[r2SCAN+U+rVV10] cesium manganese tribromide (P6₃/mmc): 5p-projected electron count per Cs site in the occupied bands = 6.0, DOS-weighted average of E − E_VBM over occupied Cs 5p states = -7.05 eV, 3d-projected electron count per Mn site in the occupied bands = 5.2, DOS-weighted average of E − E_VBM over occupied Mn 3d states = -3.15 eV, 4p-projected electron count per Br site in the occupied bands = 5.6, DOS-weighted average of E − E_VBM over occupied Br 4p states = -1.84 eV
[r2SCAN+rVV10] InY₂As (R3̄m): 4d-projected electron count per Y site in the occupied bands = 2.0, 5s-projected electron count per In site in the occupied bands = 1.3, centroid of the occupied In 5s PDOS (EF = 0) = -5.18 eV, 5p-projected electron count per In site in the occupied bands = 2.2, centroid of the occupied In 5p PDOS (EF = 0) = -1.30 eV, 4s-projected electron count per As site in the occupied bands = 1.5
[r2SCAN+rVV10] PuNp₂K₃Se₆ (C2/m): 5f-projected electron count per Pu site in the occupied bands = 5.3, DOS-weighted average of E − E_VBM over occupied Pu 5f states = -0.86 eV, 4p-projected electron count per Se site in the occupied bands = 4.7, DOS-weighted average of E − E_VBM over occupied Se 4p states = -2.70 eV
[DFT-r2SCAN] Cr₂ScB₆ (Immm): 3d-projected electron count per Sc site in the occupied bands = 1.7, centroid of the occupied Sc 3d PDOS (EF = 0) = -2.97 eV, 3d-projected electron count per Cr site in the occupied bands = 5.1, centroid of the occupied Cr 3d PDOS (EF = 0) = -3.04 eV, 2p-projected electron count per B site in the occupied bands = 2.5, centroid of the occupied B 2p PDOS (EF = 0) = -5.28 eV
[DFT-r2SCAN] Sc₃TeSe (P2₁/m): 4p-projected electron count per Se site in the occupied bands = 4.7, centroid of the occupied Se 4p PDOS (EF = 0) = -5.43 eV
[DFT-r2SCAN] Ru₂V₅ (C2/m): 3d-projected electron count per V site in the occupied bands = 3.9, centroid of the occupied V 3d PDOS (EF = 0) = -1.99 eV, 4d-projected electron count per Ru site in the occupied bands = 7.3, centroid of the occupied Ru 4d PDOS (EF = 0) = -3.41 eV
[DFT-r2SCAN] SnPd₂BaSb (P4/nmm): 5p-projected electron count per Sn site in the occupied bands = 2.9, centroid of the occupied Sn 5p PDOS (EF = 0) = -2.59 eV, 5s-projected electron count per Sb site in the occupied bands = 1.7, centroid of the occupied Sb 5s PDOS (EF = 0) = -9.43 eV, 5p-projected electron count per Sb site in the occupied bands = 3.7, centroid of the occupied Sb 5p PDOS (EF = 0) = -3.13 eV
[DFT-r2SCAN] ZnPt₂Co (Pmmm): 3d-projected electron count per Co site in the occupied bands = 7.6, centroid of the occupied Co 3d PDOS (EF = 0) = -2.67 eV, 5d-projected electron count per Pt site in the occupied bands = 9.2, centroid of the occupied Pt 5d PDOS (EF = 0) = -3.53 eV, 3d-projected electron count per Zn site in the occupied bands = 10, centroid of the occupied Zn 3d PDOS (EF = 0) = -7.42 eV
[DFT-r2SCAN] TaMgLaSrO₆ (F4̄3m): 5d-projected electron count per La site in the occupied bands = 1.1, DOS-weighted average of E − E_VBM over occupied La 5d states = -2.61 eV, 4f-projected electron count per La site in the occupied bands = 0.2, DOS-weighted average of E − E_VBM over occupied La 4f states = -1.62 eV, 5d-projected electron count per Ta site in the occupied bands = 2.4, DOS-weighted average of E − E_VBM over occupied Ta 5d states = -3.66 eV
[r2SCAN+U+rVV10] Al₂MnI₈ (C2/m): 3d-projected electron count per Mn site in the occupied bands = 5.3, DOS-weighted average of E − E_VBM over occupied Mn 3d states = -3.82 eV, 3p-projected electron count per Al site in the occupied bands = 1.8, 5p-projected electron count per I site in the occupied bands = 5.3, DOS-weighted average of E − E_VBM over occupied I 5p states = -1.58 eV
[r2SCAN+rVV10] C₁₂H₁₁ClN₂O (P2₁): 2p-projected electron count per C site in the occupied bands = 2.7, DOS-weighted average of E − E_VBM over occupied C 2p states = -4.63 eV, 1s-projected electron count per H site in the occupied bands = 0.7, DOS-weighted average of E − E_VBM over occupied H 1s states = -5.33 eV, 2p-projected electron count per O site in the occupied bands = 4.7, DOS-weighted average of E − E_VBM over occupied O 2p states = -2.74 eV
[r2SCAN+U] VZnF₆ (P1̄): 3d-projected electron count per Zn site in the occupied bands = 9.9, DOS-weighted average of E − E_VBM over occupied Zn 3d states = -4.27 eV, 3d-projected electron count per V site in the occupied bands = 2.7, DOS-weighted average of E − E_VBM over occupied V 3d states = -4.06 eV, 2p-projected electron count per F site in the occupied bands = 5.6, DOS-weighted average of E − E_VBM over occupied F 2p states = -4.19 eV
[DFT-r2SCAN] GaPt₂La (P6₃/mmc): 5d-projected electron count per La site in the occupied bands = 2.0, centroid of the occupied La 5d PDOS (EF = 0) = -2.97 eV, 4f-projected electron count per La site in the occupied bands = 0.2, centroid of the occupied La 4f PDOS (EF = 0) = -2.40 eV, 5d-projected electron count per Pt site in the occupied bands = 9.0, centroid of the occupied Pt 5d PDOS (EF = 0) = -3.46 eV
[DFT-r2SCAN] Al₂Ga₃Mg (Cmmm): 4s-projected electron count per Ga site in the occupied bands = 1.3, centroid of the occupied Ga 4s PDOS (EF = 0) = -5.77 eV, 4p-projected electron count per Ga site in the occupied bands = 2.2, centroid of the occupied Ga 4p PDOS (EF = 0) = -4.01 eV, 3p-projected electron count per Al site in the occupied bands = 2.0, centroid of the occupied Al 3p PDOS (EF = 0) = -4.60 eV
[DFT-r2SCAN] Cu₃IrLa₄ (Pmm2): 5d-projected electron count per La site in the occupied bands = 2.3, centroid of the occupied La 5d PDOS (EF = 0) = -1.96 eV, 4f-projected electron count per La site in the occupied bands = 0.2, centroid of the occupied La 4f PDOS (EF = 0) = -1.80 eV, 5d-projected electron count per Ir site in the occupied bands = 8.0, centroid of the occupied Ir 5d PDOS (EF = 0) = -2.48 eV
[DFT-r2SCAN] Pd₃LaO₄ (Pm3̄n): 5d-projected electron count per La site in the occupied bands = 1.3, centroid of the occupied La 5d PDOS (EF = 0) = -5.16 eV, 4f-projected electron count per La site in the occupied bands = 0.3, centroid of the occupied La 4f PDOS (EF = 0) = -3.72 eV, 4d-projected electron count per Pd site in the occupied bands = 8.7, centroid of the occupied Pd 4d PDOS (EF = 0) = -3.17 eV
[r2SCAN+rVV10] Ba₄TeI₄ (C2/m): 5p-projected electron count per Ba site in the occupied bands = 6.0, centroid of the occupied Ba 5p PDOS (EF = 0) = -15.21 eV, 5s-projected electron count per Te site in the occupied bands = 1.8, centroid of the occupied Te 5s PDOS (EF = 0) = -11.90 eV, 5p-projected electron count per Te site in the occupied bands = 5.4, centroid of the occupied Te 5p PDOS (EF = 0) = -3.67 eV
[r2SCAN+rVV10] Ba₆PTe₂I₃ (C2/m): 5p-projected electron count per Te site in the occupied bands = 5.4, centroid of the occupied Te 5p PDOS (EF = 0) = -3.55 eV, 5p-projected electron count per I site in the occupied bands = 5.7, centroid of the occupied I 5p PDOS (EF = 0) = -5.50 eV
[DFT-r2SCAN] BaNi2Sn (R-3m): 5p-projected electron count per Sn site in the occupied bands = 3.5, centroid of the occupied Sn 5p PDOS (EF = 0) = -2.96 eV
[DFT-r2SCAN] In₂ZnBa₄ (I4/mmm): 5p-projected electron count per In site in the occupied bands = 3.1, centroid of the occupied In 5p PDOS (EF = 0) = -0.79 eV
[DFT-r2SCAN] MnHfAs (Pnma): 4p-projected electron count per As site in the occupied bands = 3.8, centroid of the occupied As 4p PDOS (EF = 0) = -5.00 eV
[DFT-r2SCAN] PdFe₃ (P4/mmm): 3d-projected electron count per Fe site in the occupied bands = 6.7, centroid of the occupied Fe 3d PDOS (EF = 0) = -2.97 eV, 4d-projected electron count per Pd site in the occupied bands = 9.3, centroid of the occupied Pd 4d PDOS (EF = 0) = -3.84 eV
[DFT-r2SCAN] Al₉Rh₃La₂ (C2/c): 3p-projected electron count per Al site in the occupied bands = 2.1, centroid of the occupied Al 3p PDOS (EF = 0) = -3.22 eV
[DFT-r2SCAN] ZrYAs (P4/nmm): 4p-projected electron count per As site in the occupied bands = 3.8, centroid of the occupied As 4p PDOS (EF = 0) = -3.72 eV
[DFT-r2SCAN] TaCoKSe₃ (P2₁/m): 3p-projected electron count per K site in the occupied bands = 6.0, centroid of the occupied K 3p PDOS (EF = 0) = -15.17 eV, 3d-projected electron count per Co site in the occupied bands = 7.8, centroid of the occupied Co 3d PDOS (EF = 0) = -2.34 eV, 5d-projected electron count per Ta site in the occupied bands = 3.8, 4p-projected electron count per Se site in the occupied bands = 4.7
[DFT-r2SCAN] NiInGa2 (Cmcm): 4s-projected electron count per Ga site in the occupied bands = 1.1, centroid of the occupied Ga 4s PDOS (EF = 0) = -6.36 eV, 4p-projected electron count per Ga site in the occupied bands = 2.2, centroid of the occupied Ga 4p PDOS (EF = 0) = -4.03 eV
[DFT-r2SCAN] AuNi₃Ge₆ (R3̄m): 3d-projected electron count per Ni site in the occupied bands = 8.9, centroid of the occupied Ni 3d PDOS (EF = 0) = -2.64 eV, 5d-projected electron count per Au site in the occupied bands = 9.6, centroid of the occupied Au 5d PDOS (EF = 0) = -5.07 eV, 4s-projected electron count per Ge site in the occupied bands = 1.5, centroid of the occupied Ge 4s PDOS (EF = 0) = -8.89 eV
[DFT-r2SCAN] Ti4BTe2 (I4/m): 3d-projected electron count per Ti site in the occupied bands = 3.0, centroid of the occupied Ti 3d PDOS (EF = 0) = -1.83 eV, 2p-projected electron count per B site in the occupied bands = 2.6, centroid of the occupied B 2p PDOS (EF = 0) = -3.36 eV, 5s-projected electron count per Te site in the occupied bands = 1.7, centroid of the occupied Te 5s PDOS (EF = 0) = -12.76 eV
[DFT-r2SCAN] IrCo₃Nb₂ (P6₃/mmc): 4d-projected electron count per Nb site in the occupied bands = 4.3, centroid of the occupied Nb 4d PDOS (EF = 0) = -2.54 eV, 3d-projected electron count per Co site in the occupied bands = 7.7, centroid of the occupied Co 3d PDOS (EF = 0) = -2.67 eV, 5d-projected electron count per Ir site in the occupied bands = 7.9, centroid of the occupied Ir 5d PDOS (EF = 0) = -3.92 eV
[DFT-r2SCAN] Cs2TlYF6 (Fm-3m): 5p-projected electron count per Cs site in the occupied bands = 5.9, DOS-weighted average of E − E_VBM over occupied Cs 5p states = -6.88 eV, 6s-projected electron count per Tl site in the occupied bands = 1.8, DOS-weighted average of E − E_VBM over occupied Tl 6s states = -1.95 eV, 6p-projected electron count per Tl site in the occupied bands = 0.5, DOS-weighted average of E − E_VBM over occupied Tl 6p states = -3.69 eV
[DFT-r2SCAN] AuAgSr₂P₂ (P6̄m2): 4d-projected electron count per Ag site in the occupied bands = 9.8, centroid of the occupied Ag 4d PDOS (EF = 0) = -5.73 eV, 5d-projected electron count per Au site in the occupied bands = 9.7, centroid of the occupied Au 5d PDOS (EF = 0) = -5.53 eV, 3p-projected electron count per P site in the occupied bands = 4.6, centroid of the occupied P 3p PDOS (EF = 0) = -3.24 eV
[DFT-r2SCAN] ZnPtSr (P4/nmm): 5d-projected electron count per Pt site in the occupied bands = 9.5, centroid of the occupied Pt 5d PDOS (EF = 0) = -2.94 eV, 3d-projected electron count per Zn site in the occupied bands = 10, centroid of the occupied Zn 3d PDOS (EF = 0) = -7.37 eV